At the GGA-PBEsol level, barium boride (BaB₆) [Pm-3m] shows a computed VBM–CBM gap of 0.00 eV.
At the HSE06 hybrid DFT level, Sc4AgZn [P4/mmm] shows a computed VBM–CBM gap of 0.00 eV.
According to MS-B86bl, AgSbSe [Pnma] has a computed VBM–CBM gap of 0.00 eV.
At the HSE06 hybrid DFT level, the (100) surface of LuB2C [Pbam] (13.3 Å film) shows a computed VBM–CBM gap of 0.00 eV.